DFT results

Within GAM, CrSn4 in Im-3m, No. 229 (with the lattice vectors of CrAl4) is found to have a density of states within about 0.2 eV of the Fermi energy of 0.449 states/eV per atom, a spin polarization near EF of 23.47 % and a largest atomic spin magnetic moment of 1.587 Bohr magnetons.

Within r2SCAN meta-GGA, Na2BeGeS4 in I-4, No. 82 is found to have an εs of 8.7.

Within PBEsol+D3(BJ), In4NAs3 in Amm2, No. 38 is found to have a density of states within about 0.2 eV of the Fermi energy of 0.168 states/eV per atom.

ordered Ba0.5Sr0.5F2 in P4/nmm, No. 129 (m/n superlattice, m = 2, n = 2) was studied in PET-MAD-S 1.6 (machine-learned potential), where its B0 equals 66 GPa.

In4Ga3Sb2As5 in R3m, No. 160 was studied in PET-OMAD-S (machine-learned potential), where its average volume per atom equals 27.5 Å^3/atom.

Within DFT (PBEsol), Y6NbS12 in R-3, No. 148 is found to have a density of states within about 0.4 eV of the Fermi energy of 0.459 states/eV per atom, a polycrystalline shear modulus in the Voigt-Reuss-Hill approximation of 12.73 GPa, a Hill-averaged Young's modulus of 36.00 GPa, a single-crystal elastic constant C11 of 101.0 GPa, a single-crystal elastic constant C12 of 70.34 GPa and a single-crystal elastic constant C13 of 46.90 GPa.

Ga7P2As4Sb in R3m, No. 160 was studied in DFT (PBEsol), where its average volume per atom equals 22.7 Å^3/atom.

Sr2AuO2I in R-3m, No. 166 was studied in DFT (PBEsol), where its effective mass of electrons equals 0.58 m_e.

Pt2Cd in P-3m1 was studied in r2SCAN meta-GGA, where its density of states within about 0.2 eV of the Fermi energy equals 0.505 states/eV per atom, its Fermi-surface average of vF equals 6.523 10⁵ m/s, its ħω_p (directional average) equals 6.413 eV, its in-plane Drude plasma frequency equals 7.185 eV, its ħω_p,c equals 4.484 eV and its orientationally averaged ρλ figure of merit equals 9.014 10⁻¹⁶ Ω m².

SrPd2In in P6_3/mmc, No. 194 (uniaxial strain ε = +0.5% along [11-20]) was studied in PET-OMat-S (machine-learned potential), where its average volume per atom equals 24.2 Å^3/atom.

Ti2W3 in R-3m was studied in DFT (PBEsol), where its ρ0λ along c equals 7.687 10⁻¹⁶ Ω m².

Within r2SCAN meta-GGA, Mg2CdZnO4 in P-4m2 is found to have a calculated band gap of 1.84 eV.

Mg5Ni in P4/mmm was studied in r2SCAN meta-GGA, where its density of states within about 0.2 eV of the Fermi energy equals 0.393 states/eV per atom.

Within PET-MAD-S 1.6 (machine-learned potential), HfAuIn in Cmcm is found to have an average volume per atom of 21.5 Å^3/atom.

CaTl2Cl4 in C2/m, No. 12 was studied in r2SCAN meta-GGA, where its lowest Γ-point phonon frequency excluding acoustic modes (imaginary reported as negative) equals 24.69 cm^-1, its relative permittivity εr (electronic contribution, averaged over directions) equals 3.436 and its long-wavelength refractive index n∞ averaged over polarisation directions equals 1.854.

ZrPt5As in P4/mmm, No. 123 was studied in DFT (PBEsol), where its intrinsic resistivity at 300 K equals 52.7 μΩ·cm.

ordered SnSe0.5S1.5 in R-3m, No. 166 was studied in r2SCAN meta-GGA (remark: doubtful), where its relative permittivity εr (electronic contribution, averaged over directions) equals 6.845 and its long-wavelength refractive index n∞ averaged over polarisation directions equals 2.616.

Within r2SCAN meta-GGA, ZrNbW2C2 in Pm is found to have an average volume per atom of 13.8 Å^3/atom.

Within MACE-MPA-0 (machine-learned potential), ordered Cd0.6Zn0.4Se0.8Te0.2 in Cm, No. 8 is found to have a polycrystalline shear modulus in the Voigt-Reuss-Hill approximation of 16.62 GPa, a Hill-averaged Young's modulus of 44.24 GPa, an ω_max(Γ) of the simulation cell of 198.6 cm^-1, a polycrystalline Poisson's ratio ν (Hill average) of 0.331, a vL (polycrystal) of 3.529 km s⁻¹ and a polycrystalline transverse sound velocity of 1.772 km s⁻¹.

Within DFT (PBEsol), Ag2HgSnS2TeSe in Cm, No. 8 is found to have a calculated band gap of 0.00 eV.

Mn2C in Pnnm, No. 58 was studied in DFT (PBEsol) (remark: without LO-TO splitting), where its highest phonon wavenumber at q = 0 (without LO–TO splitting) equals 721 cm^-1.

ordered Rb0.5K0.5CaSb in P4mm, No. 99 was studied in PET-OMat-S (machine-learned potential), where its lowest Γ-point phonon frequency excluding acoustic modes (imaginary reported as negative) equals 46.48 cm^-1, its mean κ_lat (T = 300 K) equals 0.904 W/(m K), its basal-plane (⊥ c) lattice thermal conductivity at T = 300 K equals 1.113 W/(m K), its c-axis lattice thermal conductivity at 300 K equals 0.484 W/(m K) and its direction-averaged lattice contribution to the thermal conductivity at 300 K with every element isotopically pure equals 0.915 W/(m K).

Within WC, Nb2MoAlC2 in P6_3mc, No. 186 is found to have a density of states within about 0.4 eV of the Fermi energy of 0.410 states/eV per atom.

MgPo in F-43m was studied in PET-MAD-S 1.6+D3(BJ) (machine-learned potential), where its average volume per atom equals 35.9 Å^3/atom.